Calculated properties

Q: What does r2SCAN+U shifted to the HSE06 gap give for KMnCl2F in #123?
A: The n(E ⊥ c) at 589 nm is 1.71 and the n_c(589 nm) is 1.62.

Q: What does r2SCAN shifted to the HSE06 gap give for La2ScGaO6 in #14?
A: The n(589 nm) nearly ⊥ ab is 2.07, the refractive index for 589 nm light polarised parallel to the b-axis is 2.08 and the principal refractive index at 589 nm (5° from a) is 2.10.

Task: estimate the r2SCAN shifted to the HSE06 gap result for Tl4Cd3F10 in I4/mmm.
Answer: n(E ⊥ c) at 589 nm 1.81 and n_c(589 nm) 1.82

Task: estimate the r2SCAN shifted to the HSE06 gap result for ordered Ba0.5Sr1.5Si in #26.
Answer: refractive index along the a axis at 589 nm 4.12, refractive index for 589 nm light polarised parallel to the b-axis 4.31 and n_c(589 nm) 3.86

Task: estimate the r2SCAN shifted to the HSE06 gap result for In(SeO3)(OH) in #2.
Answer: n (λ = 589 nm, E at 35° to b) 1.81, n at 589 nm along the indicatrix axis 37° from the crystallographic c axis 1.82 and n(589 nm) for E ⊥ bc 1.90

Task: estimate the r2SCAN shifted to the HSE06 gap result for K2NHS2O7 in #14.
Answer: refractive index along the a axis at 589 nm 1.52, refractive index n for 589 nm light polarised normal to (001) 1.53 and refractive index for 589 nm light polarised parallel to the b-axis 1.57

Q: What does r2SCAN+U+rVV10 shifted to the HSE06 gap give for Fe2AuBr8 in C2/m?
A: The refractive index for 589 nm light polarised parallel to the b-axis is 2.23, the refractive index nearly perpendicular to (100) at a wavelength of 589 nm is 2.75 and the n at 589 nm along the indicatrix axis 9° from the crystallographic c axis is 2.99.

Task: estimate the r2SCAN+rVV10 shifted to the HSE06 gap result for HgScCl3 in #148.
Answer: n(E ⊥ c) at 589 nm 2.11 and n_c(589 nm) 2.05